Simulation summary

Q: What does PBEsol give for GeS2 [Fdd2] (uniaxial strain ε = -0.8% along [010])?
A: The energy relative to the unstrained structure is 0.268 meV/atom and the uniaxial stress (+ tensile, − compressive) is -0.395 GPa.

Task: estimate the vdW-DF-cx result for 1T-NbSe2 [P-3m1] (+1.5% uniaxial strain along [1-100], other dimensions held).
Answer: computed electronic band gap 0.00 eV
Experimentally, unstrained NbSe2 (trigonal prismatic polymorph) has a band gap of 0 eV (a metal, no gap).

Q: What does PET-OMat-S (machine-learned potential) give for ordered Ba0.5Ca0.5S [R-3m]?
A: The V/N is 28.2 Å^3/atom.

Task: estimate the PBEsol result for AsCa2Na2P [P-4m2].
Answer: Voigt–Reuss–Hill shear modulus 23.47 GPa, VRH Young's modulus 58.24 GPa, elastic tensor component C11 67.75 GPa, elastic tensor component C12 25.50 GPa, elastic tensor component C13 19.12 GPa and elastic tensor component C33 74.23 GPa

Task: estimate the PBEsol result for WCu2Ni [Pmmm].
Answer: ΔE_f 0.25 eV atom⁻¹

Task: estimate the optB88-vdW result for NbReSeTe3 [P3m1] (remark: doubtful: a missing or small moment may come from starting with too little spin, or none).
Answer: largest single-site spin moment (m_max) 0.161 μ_B

Q: What does SOGGA give for La2P2PdPt [P-6m2] (+2% isotropic strain within the (0001) plane)?
A: The density of states within about 0.2 eV of the Fermi energy is 0.318 states/eV per atom, the energy relative to the unstrained structure is 12.46 meV/atom and the average in-plane stress (tensile positive) is 4.839 GPa.

Task: estimate the PBEsol+DMFT result for AlMo6Pt [Pm-3].
Answer: largest local d moment surviving at long times in the paramagnet 0.046 μ_B, largest instantaneous d-shell magnetic moment 1.762 μ_B and QP mass enhancement 1.097

Q: What does LDA give for SiGe [P-3m1]?
A: The V/N is 20.9 Å^3/atom.

Task: estimate the PBEsol result for C3GeZr2 [P3m1].
Answer: bulk elastic modulus 151 GPa

Q: What does HSE06 give for BaO3Sb [R-3] (-2.25% isotropic strain within the (11-20) plane)?
A: The unit-cell parameter c is 14.29 angstrom, the calculated density is 6.897 g/cm^3, the avg. NN distance r_NN is 2.164 angstrom, the shortest O nearest-neighbour distance is 1.980 angstrom, the longest O bond length in the first coordination shell is 2.251 angstrom and the strain component in the direction normal to (11-20) is 2.017 %.

Task: estimate the r2SCAN result for hexagonal Co3N (uniaxial strain ε = -0.75% along [0001]).
Answer: total magnetic moment per atom 0.93 μ_B/atom